Computed values

amorphous SiO2 with 4.1 OH per nm², HfCl4 adsorbed on a full inhibitor layer of (dimethylamino)dimethyl(3,3,3-trifluoropropyl)silane (bound by SiMe2(C2H4CF3)(NMe2) + H* → SiC5H10F3* + C2H7N; 2.1 per nm²), less one molecule per cell,, 1.45 nm² cell by transition-state theory on ωB97M-V//r²SCAN+rVV10 (remark: not checked against measurements; one patch of a glass that a learned potential made; the slab has a lower form; with estimated vibrations) -> Arrhenius E$_a$ for molecular desorption at 250 °C 1.02 eV, 150 °C rate constant for desorption as the intact molecule, as log10(k/s⁻¹) 5.6, 250 °C rate constant for desorption as the intact molecule, as log10(k/s⁻¹) 7.9, 350 °C rate constant for desorption as the intact molecule, as log10(k/s⁻¹) 9.5
bare W(110), Mo(C6H6)2 adsorbed on a full inhibitor layer of butanethiol (bound by BuSH → C4H9S* + ½ H2; 6.1 per nm²), less one molecule per cell,, 1.48 nm² cell by optB88-vdW//r²SCAN+rVV10 (remark: not checked against measurements; a structure isn't fully relaxed; the reference layer relaxed to a lower form) -> adsorption energy for molecular (undissociated) adsorption, negative if favourable -0.66 eV
amorphous HfO$_2$ surface bearing 6.7 OH groups per nm², tetrakis(dimethylamido)hafnium adsorbed on a full inhibitor layer of octylphosphonic acid (bound by OctPO3H2 + OH* → PC8H17O3* + H* + H2O; 5.0 per nm²), less one molecule per cell,, A = 1.19 nm² per cell by rev-vdW-DF2//r²SCAN+rVV10 (remark: not checked against measurements; one patch of a glass that a learned potential made; the reference layer relaxed to a lower form) -> adsorption energy for molecular (undissociated) adsorption, negative if favourable -0.67 eV
clean (100)-oriented TiN surface, reaction [C6H4N3]* + Mo(CO)6 → [C6H4N3]Mo(CO)5* + CO at a full inhibitor layer of benzotriazole (bound by benzotriazole → C6H4N3* + ½ H2; 5.0 per nm²), less one molecule per cell,, 10 Pa gas pressure, 1.78 nm² cell by transition-state theory on r²SCAN+rVV10 (remark: not checked against measurements; from a constrained structure, not a true saddle; the final products' energy is unknown; with estimated vibrations) -> log10(net TOF / s⁻¹) at 150 °C, without competing reactions -49.0, log10(net TOF / s⁻¹) at 250 °C, without competing reactions -40.0, log10(net TOF / s⁻¹) at 350 °C, without competing reactions -33.9
pristine Cu(111), AlCl3 adsorbed on a full inhibitor layer of aniline (bound by aniline → C6H6N* + ½ H2; 5.4 per nm²), less one molecule per cell,, 10 Pa gas pressure, 1.48 nm² cell by transition-state theory on r²SCAN+rVV10 (remark: not checked against measurements; it binds more strongly between the inhibitors; rates may be too high at low temperature; with estimated vibrations) -> log₁₀ of the equilibrium fractional surface coverage of the undissociated molecule at 250 °C, reactions excluded -3.3
pristine Ru(0001), reaction Ru(tmm)(CO)3 → Ru(tmm)(CO)2* + CO* (Ru(tmm)(CO)3 = tricarbonyl(trimethylenemethane)ruthenium) at a full inhibitor layer of acetone (bound by acetone → C3H5O* + ½ H2; 4.4 per nm²), A = 1.57 nm² per cell by r²SCAN+rVV10 (remark: not checked against measurements; the inhibitors move aside, over an unknown barrier) -> reaction energy to the adsorbed products, relative to the separated reactants -2.25 eV